ωB97X-D3(BJ) run on gaseous LiMe⁻, doublet, anion of: methyllithium (remark: more diffuse functions might bind the anion more) finished: lithium–carbon distance = 2.021 Å